Q: What does ωB97M-V//ωB97X-D3(BJ) give for gaseous Si(NEt2)2 (name: bis(diethylamido)silicon)?
A: The proportion of N 2p character in the vertically ionised molecular orbital is 45 %, the proportion of Si 3s character in the vertically ionised molecular orbital is 19 %, the proportion of Si 3p character in the vertically ionised molecular orbital is 18 %, the proportion of C 2p character in the vertically ionised molecular orbital is 7 %, the proportion of H 1s character in the vertically ionised molecular orbital is 6 % and the rms radius of the hole orbital for vertical ionization is 2.1 Å.

Task: estimate the ωB97M-V//ωB97X-D3(BJ) result for gaseous SnF4(NHMe2) (name: (dimethylamine)tetrafluorotin).
Answer: proportion of N 2p character in the vertically ionised molecular orbital 47 %, proportion of F 2p character in the vertically ionised molecular orbital 21 %, proportion of H 1s character in the vertically ionised molecular orbital 16 %, proportion of C 2p character in the vertically ionised molecular orbital 10 % and rms radius of the hole orbital for vertical ionization 1.9 Å

Task: estimate the ωB97M-V//ωB97X-D3(BJ) result for gaseous InH(NMe2)2 (name: bis(dimethylamido)hydridoindium).
Answer: proportion of N 2p character in the vertically ionised molecular orbital 77 %, proportion of H 1s character in the vertically ionised molecular orbital 18 % and rms radius of the hole orbital for vertical ionization 2.2 Å

Task: estimate the ωB97M-V//ωB97X-D3(BJ) result for gaseous GeMe3(NHMe) (name: trimethyl(methylamino)germane).
Answer: proportion of N 2p character in the vertically ionised molecular orbital 72 %, proportion of C 2p character in the vertically ionised molecular orbital 12 %, proportion of H 1s character in the vertically ionised molecular orbital 10 % and rms radius of the hole orbital for vertical ionization 1.6 Å

Q: What does ωB97M-V//ωB97X-D3(BJ) give for gaseous Ag(Me-amd) (name: (N,N'-dimethylacetamidinato)silver)?
A: The proportion of N 2p character in the vertically ionised molecular orbital is 87 %, the proportion of H 1s character in the vertically ionised molecular orbital is 10 % and the rms radius of the hole orbital for vertical ionization is 1.8 Å.

Task: estimate the ωB97M-V//ωB97X-D3(BJ) result for gaseous ZnH(NH2) (name: amidohydridozinc).
Answer: proportion of N 2p character in the vertically ionised molecular orbital 94 % and rms radius of the hole orbital for vertical ionization 1.2 Å

Task: estimate the ωB97M-V//ωB97X-D3(BJ) result for gaseous BCl(NH2)2 (name: diaminochloroborane).
Answer: proportion of N 2p character in the vertically ionised molecular orbital 100 % and rms radius of the hole orbital for vertical ionization 1.6 Å

Task: estimate the ωB97M-V//ωB97X-D3(BJ) result for gaseous InF(NH2)2 (name: diamidofluoroindium).
Answer: proportion of N 2p character in the vertically ionised molecular orbital 92 % and rms radius of the hole orbital for vertical ionization 1.5 Å

Task: estimate the ωB97M-V//ωB97X-D3(BJ) result for gaseous TaCl4(NH2) (name: amidotetrachlorotantalum).
Answer: proportion of N 2p character in the vertically ionised molecular orbital 69 %, proportion of Cl 3p character in the vertically ionised molecular orbital 26 %, proportion of Ta 5d character in the vertically ionised molecular orbital 5 % and rms radius of the hole orbital for vertical ionization 1.8 Å

Q: What does ωB97M-V//ωB97X-D3(BJ) give for gaseous ZnCl(iPr-amd) (name: chloro(N,N'-diisopropylacetamidinato)zinc)?
A: The proportion of N 2p character in the vertically ionised molecular orbital is 86 %, the proportion of C 2p character in the vertically ionised molecular orbital is 8 % and the rms radius of the hole orbital for vertical ionization is 1.9 Å.

Task: estimate the ωB97M-V//ωB97X-D3(BJ) result for gaseous HN3 (name: hydrazoic acid).
Answer: proportion of N 2p character in the vertically ionised molecular orbital 99 % and rms radius of the hole orbital for vertical ionization 1.4 Å

Q: What does ωB97M-V//ωB97X-D3(BJ) give for gaseous AsH2(NEt2) (name: (diethylamino)arsine)?
A: The proportion of N 2p character in the vertically ionised molecular orbital is 68 %, the proportion of H 1s character in the vertically ionised molecular orbital is 16 %, the proportion of C 2p character in the vertically ionised molecular orbital is 9 % and the rms radius of the hole orbital for vertical ionization is 1.6 Å.

Q: What does ωB97M-V//ωB97X-D3(BJ) give for gaseous InH2(NiPr2) (name: (diisopropylamido)dihydridoindium)?
A: The proportion of N 2p character in the vertically ionised molecular orbital is 72 %, the proportion of C 2p character in the vertically ionised molecular orbital is 13 %, the proportion of In 5p character in the vertically ionised molecular orbital is 7 % and the rms radius of the hole orbital for vertical ionization is 1.6 Å.

Task: estimate the ωB97M-V//ωB97X-D3(BJ) result for gaseous Ta(NtBu)(NMe2)3 (name: (tert-butylimido)tris(dimethylamido)tantalum).
Answer: proportion of N 2p character in the vertically ionised molecular orbital 78 %, proportion of H 1s character in the vertically ionised molecular orbital 17 % and rms radius of the hole orbital for vertical ionization 2.5 Å

Q: What does ωB97M-V//ωB97X-D3(BJ) give for gaseous SiCl3(dmae) (name: trichloro(2-dimethylaminoethoxy)silane)?
A: The proportion of N 2p character in the vertically ionised molecular orbital is 65 %, the proportion of H 1s character in the vertically ionised molecular orbital is 20 %, the proportion of C 2p character in the vertically ionised molecular orbital is 6 % and the rms radius of the hole orbital for vertical ionization is 1.6 Å.

Task: estimate the ωB97M-V//ωB97X-D3(BJ) result for gaseous GeMe3(NHtBu) (name: (tert-butylamino)trimethylgermane).
Answer: proportion of N 2p character in the vertically ionised molecular orbital 73 %, proportion of C 2p character in the vertically ionised molecular orbital 18 % and rms radius of the hole orbital for vertical ionization 1.7 Å